| crystal | system | method | remark | result |
|---|---|---|---|---|
| gas-phase ion-pair formation e⁻ + Cu(acac)(NCMe) → Cu(NCMe)⁺ + acac⁻ + e⁻ | NCMe: acetonitrile, acac: acetylacetonato | PBE0-D3(BJ)//ωB97X-D3(BJ) | not checked against measurements | thermochemical threshold at 0 K 6.97 eV |
| an adatom of Se on free-standing monolayer 2H-MoTe2 | - | rev-vdW-DF2 | - | thermodynamically stable charge state with the Fermi level at mid-gap 0.00 e |